Simulation summary

Task: estimate the PET-MAD (a learned potential) result for Li hopping along Si⁰-Si³⁺-O at a Si(110)/SiO2 interface, model H (entry 52: Si-Si 2.31 Å, Si-O-Si 146°).
Answer: energy change in the hop -0.455 eV and migration barrier 0.0728 eV